DFT results

VWMn4 (P-3m1)
functional: r2SCAN
density: 10.62 g/cm³
mean distance to the nearest neighbour: 2.404 Å
lattice constant a: 4.652 Å
lattice constant c: 7.582 Å
mean distance from the V site to its 16 nearest neighbours: 2.739 Å

InSnO3 (P-31m)
functional: PBEsol
bulk modulus: 86 GPa